{"formula": "Fe2Ni3Pd3", "sg": "Pmmm", "xc": "r2SCAN meta-GGA", "C44 [GPa]": 112, "C55 [GPa]": 109, "C66 [GPa]": 106}
{"formula": "SrRh2Al5", "sg": "Immm", "xc": "r2SCAN meta-GGA", "C44 [GPa]": 37.1, "C55 [GPa]": 44.9, "C66 [GPa]": 58.4}